We ran PBE+D3(BJ) on BiVS4 (P2/m) (+3% biaxial strain in the (100) plane) and found that its longest S bond length in the first coordination shell is 2.419 Å and its strain component in the direction normal to (100) is -2.367 %. We ran PBE+D3(BJ) on Mo3S5Se3W (Cm, #8) (biaxially strained by -0.75% in the (100) plane) and found that its longest S bond length in the first coordination shell is 2.408 Å and its strain component in the direction normal to (100) is 0.277 %. When CuS2 (Pnnm) (+1% uniaxial strain along [100]) is calculated with DFT (PBE), the longest S bond length in the first coordination shell is 2.036 Å and the average Poisson strain is -0.354 %. When As2CrKS7 (C2, #5) (biaxially strained by +1.6% in the (001) plane) is calculated with DFT (PBEsol), the longest S bond length in the first coordination shell is 2.397 Å and the strain component in the direction normal to (001) is -0.978 %. When S8Ta3W (Imm2, #44) (biaxially strained by -2.4% in the (010) plane) is calculated with PBE+D3(BJ), the longest S bond length in the first coordination shell is 2.445 Å and the strain component in the direction normal to (010) is 0.624 %. We ran r²SCAN+D3(BJ) on Mo2ReS8Ta (Pmm2, #25) (biaxially strained by -1% in the (010) plane) and found that its longest S bond length in the first coordination shell is 2.430 Å and its strain component in the direction normal to (010) is 0.126 %. We ran DFT (PBEsol) on Cd3HgSTe3 (Pm, #6) (biaxially strained by -0.5% in the (100) plane) and found that its longest S bond length in the first coordination shell is 2.636 Å and its strain component in the direction normal to (100) is 0.413 %. When BiIr2NbS8 (Pmn21, #31) (biaxially strained by -2% in the (001) plane) is calculated with r²SCAN+D3(BJ), the longest S bond length in the first coordination shell is 2.616 Å and the strain component in the direction normal to (001) is 1.767 %. We ran DFT (PBEsol) on AuInS3 (Cc, #9) (biaxially strained by -0.75% in the (001) plane) and found that its longest S bond length in the first coordination shell is 2.627 Å and its strain component in the direction normal to (001) is 0.284 %. When ordered GeS0.5Se0.5 (Pm, #6) (biaxially strained by +3% in the (001) plane) is calculated with r²SCAN+rVV10, the longest S bond length in the first coordination shell is 2.482 Å and the strain component in the direction normal to (001) is -1.773 %. When HfS3SeSn (Cm, #8) (biaxially strained by -2% in the (001) plane) is calculated with PBE+D3(BJ), the longest S bond length in the first coordination shell is 2.680 Å and the strain component in the direction normal to (001) is 1.199 %. When Nb2S7Sr3 (C2/m, #12) (at 1.5 GPa) is calculated with DFT (PBEsol), the longest S bond length in the first coordination shell is 2.452 Å and the (V − V_0)/V_0 is -1.827 %. When ordered Hg0.5Zn0.5S (P2, #3) (+2.4% uniaxial strain parallel to [001]) is calculated with DFT (PBEsol), the longest S bond length in the first coordination shell is 2.613 Å and the average Poisson strain is -0.909 %. We ran DFT (PBEsol) on MnPb2S3 (C2/m, #12) (biaxially strained by -0.8% in the (100) plane) and found that its longest S bond length in the first coordination shell is 2.942 Å and its strain component in the direction normal to (100) is 0.965 %. We ran PBE+D3(BJ) on S10Sn3Ti2 (C2/m, #12) (+2.25% uniaxial strain parallel to [010]) and found that its longest S bond length in the first coordination shell is 2.617 Å and its average Poisson strain is -0.606 %. We ran DFT (PBEsol) on Mg2Sn2STe3 (Pmmm) (+1.5% biaxial strain in the (001) plane) and found that its longest S bond length in the first coordination shell is 3.085 Å and its strain component in the direction normal to (001) is -1.028 %. We ran r2SCAN meta-GGA on Ge2S5Sb2 (Cm, #8) (biaxially strained by -1% in the (001) plane) and found that its longest S bond length in the first coordination shell is 3.272 Å and its strain component in the direction normal to (001) is 0.386 %. We ran PBE+D3(BJ) on MoS2Se2W (Cm, #8) (+1.6% uniaxial strain parallel to [010]) and found that its longest S bond length in the first coordination shell is 2.420 Å and its average Poisson strain is -0.346 %. When ordered SnS0.5Se0.5 (Pmm2, #25) is calculated with DFT (PBEsol), the longest S bond length in the first coordination shell is 3.090 Å. When ordered GeS0.5Te0.5 (Cm, #8) (at 4 GPa) is calculated with r2SCAN meta-GGA, the longest S bond length in the first coordination shell is 2.537 Å and the (V − V_0)/V_0 is -9.877 %. We ran PBE+D3(BJ) on demicheleite-(Cl) (bismuth sulfide chloride) and found that its longest S bond length in the first coordination shell is 2.715 Å. We ran DFT-LDA on Na5RbS6 (Amm2, #38) and found that its longest S bond length in the first coordination shell is 2.150 Å. We ran r²SCAN+D3(BJ) on Mo2SSe2Te (Pm, #6) (-3% uniaxial strain parallel to [010]) and found that its longest S bond length in the first coordination shell is 2.438 Å and its average Poisson strain is 0.589 %. We ran r2SCAN meta-GGA on ordered SnSe1.25S0.75 (Cm, #8) (biaxially strained by -2% in the (010) plane) and found that its longest S bond length in the first coordination shell is 2.610 Å and its strain component in the direction normal to (010) is 1.121 %. We ran rev-vdW-DF2 on PdSSe (Pca21, #29) (biaxially strained by -1.5% in the (010) plane) and found that its longest S bond length in the first coordination shell is 2.345 Å and its strain component in the direction normal to (010) is 3.857 %. When AgCs2S4Ta (Fddd, #70) (+3% uniaxial strain parallel to [100]) is calculated with DFT (PBEsol), the longest S bond length in the first coordination shell is 2.541 Å and the average Poisson strain is -0.730 %. We ran DFT (PBEsol) on LiFeS2O8 (C2/m) (at 2 GPa) and found that its longest S bond length in the first coordination shell is 1.502 Å. We ran PBE+D3(BJ) on hafnium trisulphide (P21/m, #11) (biaxially strained by +4.5% in the (001) plane) and found that its longest S bond length in the first coordination shell is 2.774 Å and its strain component in the direction normal to (001) is -2.674 %. We ran r2SCAN meta-GGA on ordered InTe0.5S0.5 (Fmmm, #69) (biaxially strained by +2% in the (100) plane) and found that its longest S bond length in the first coordination shell is 2.504 Å and its strain component in the direction normal to (100) is -0.784 %. When Mo3S8Ta (Imm2, #44) (+1% uniaxial strain parallel to [001]) is calculated with PBE+D3(BJ), the longest S bond length in the first coordination shell is 2.449 Å and the average Poisson strain is -0.173 %. We ran DFT (PBEsol) on Ge2S3SeSn2 (Pm, #6) (at 6 GPa) and found that its longest S bond length in the first coordination shell is 2.877 Å and its (V − V_0)/V_0 is -9.133 %. We ran r²SCAN+D3(BJ) on SnSSe (Cm) (+2% biaxial strain in the (001) plane) and found that its longest S bond length in the first coordination shell is 2.626 Å and its strain component in the direction normal to (001) is -1.523 %.